Simulation summary

We ran r2SCAN+rVV10 on an atomic O adsorbate on a bare monoclinic ZrO2(-111) slab (adsorbate density 0.75 nm^-2) and found that its shortest O(adsorbate)-Zr(surface) bond length is 2.21 Å and its shortest adsorbate O–surface O bond length is 1.48 Å.